Sr₂Ag₂NpS₅ in C2/m; DFT (r2SCAN); electron effective mass: 11.00 m_e
CsCaCuCl₄ in P2₁/m; r2SCAN+rVV10; electron effective mass: 0.45 m_e
PaZrMoO₆ in P3̄1c; r2SCAN+U; electron effective mass: 13.00 m_e
Cs₃Li₂PbF₉ in P3̄m1; DFT (r2SCAN); electron effective mass: 1.60 m_e